Calculated properties

crystal & method & remark & energy change on segregation from the lowest-energy site in bulk Ru (negative if energetically favourable) [eV] \\
\hline
Re diffusion along the (10-12)[1-210] symmetric tilt grain boundary in hcp Ru & PBEsol & the same calculation in r2SCAN missed its lab check & -0.05 \\